crystal	symmetry	case	theory	remark	result
amorphous HfO2 with 6.7 OH per nm²	-	C atom (bonded to 3 H and C; one of 3 alike) of intact adsorbed NEt3, coverage 0.84 per nm²	r2SCAN+rVV10	one small patch, and a learned potential made the glass	bonded C–H distance 1.09 Å; C–C bond length 1.52 Å; height above the topmost non-hydrogen atom of the adsorbate-free surface 0.4 Å
SiO2 (amorphous, Si-CH3 coverage 4.1 nm⁻²)	-	C atom (in a molecule with no bond to the surface; bonded to 2 H, N and C; one of 4 alike) of intact adsorbed Zr(NEtMe)4, adsorbate coverage of 0.69 per nm²	r2SCAN+rVV10	one small patch, and a learned potential made the glass	bonded C–H distance 1.10 Å; bonded C–N distance 1.45 Å; C–C bond length 1.53 Å; height above the topmost non-hydrogen atom of the adsorbate-free surface 2.9 Å
gaseous pyridine	-	C atom (bonded to H and 2 C; the lower in binding energy of 2 such; one of 2 alike), isolated molecule	r2SCAN+rVV10	-	bonded C–H distance 1.08 Å; C–C bond length 1.39 Å
Ru(0001) (clean surface)	-	C atom (in C8H8O2Ru; bonded to H, 2 C and Ru; one of 4 alike) of reacted tricarbonyl(1,3-cyclohexadiene)ruthenium (split into C8H8O2Ru (on Ru) and CO (on Ru)), adsorbate coverage of 0.99 per nm²	r2SCAN+rVV10	other products may be lower	bonded C–H distance 1.08 Å; d_min(C–C) 1.41 Å; longest C–C bond length 1.51 Å; bonded C–Ru distance 2.23 Å; height above the topmost non-hydrogen atom of the adsorbate-free surface 4.1 Å
Mo(110) (clean surface)	-	C atom (in C12H11Mo; bonded to H, 2 C and Mo, and to Mo of the surface; C-C 1.43 to 1.47 Å, C-Mo 2.47 Å, C-surface Mo 2.70 Å) of reacted Mo(C6H6)2 (split into C12H11Mo (on Mo) and H (on Mo)), adsorbate coverage of 0.89 per nm²	r2SCAN+rVV10	other products may be lower	bonded C–H distance 1.09 Å; height above the topmost non-hydrogen atom of the adsorbate-free surface 2.7 Å
gaseous trimethoxy(propyl)silane (Si(nPr)(OMe)3)	-	C atom (bonded to 2 H, C and Si), single molecule in vacuum	r2SCAN+rVV10	-	bonded C–H distance 1.10 Å; C–C bond length 1.53 Å; bonded C–Si distance 1.85 Å
alpha-aluminum oxide	R-3c	H–C defect pair (H_i–C_O), C1 geometry, q = +3	PBEsol at r2SCAN's lattice	-	C-H bond distance at the defect site 1.084 Å
Ir(111) with a quarter monolayer of O adsorbed at fcc hollows in a (2×2) pattern	-	C atom (bonded to H, 2 C and Mg, and to Ir of the surface) of intact adsorbed MgCp2, adsorbate coverage of 0.98 per nm²	r2SCAN+rVV10	partly dissociated, with a bond stretched by over 18%	bonded C–H distance 1.10 Å; C–C bond length 1.46 Å; bonded C–Mg distance 2.50 Å; interatomic distance of the C-Ir bond (adsorbate to substrate) 2.30 Å; height above the topmost non-hydrogen atom of the adsorbate-free surface 1.2 Å
H-covered Si(100)-p(2×1) with all dimers doubly occupied (one H per dimer Si)	-	C atom (in C10H14IrO4; bonded to H and 2 C; one of 2 alike) of the adsorbed product of the step Si-H* + Ir(acac)3 → Si-Ir(acac)2* + Hacac, adsorbate coverage of 0.85 per nm²	r2SCAN+rVV10	the product may have lower forms	bonded C–H distance 1.08 Å; C–C bond length 1.40 Å; height above the topmost non-hydrogen atom of the adsorbate-free surface 3.2 Å
bare W(110)	-	C atom (in C8H13Pt; bonded to H, 2 C and Pt) of reacted Pt(MeCp)Me3 (split into C8H13Pt (on W) and CH3 (on W)), coverage 0.88 per nm²	r2SCAN+rVV10	other products may be lower	bonded C–H distance 1.08 Å; d_min(C–C) 1.39 Å; longest C–C bond length 1.46 Å; bonded C–Pt distance 2.28 Å; height above the topmost non-hydrogen atom of the adsorbate-free surface 3.7 Å